First-principles data

compound; space group; system; functional; result
rhombohedral InGaMgO₄; R3m; (0001) biaxial strain, ε = -1.5%; DFT-PBEsol; "lowest optical phonon at the zone centre (negative if imaginary) 96.36 cm⁻¹; mean electronic relative permittivity 3.962; long-wavelength refractive index (mean over directions) 1.990; birefringence (extraordinary less ordinary index) -0.045"
Ca3In2; P4/mbm; -; AM05; lowest optical phonon at the zone centre (negative if imaginary) 60.88 cm⁻¹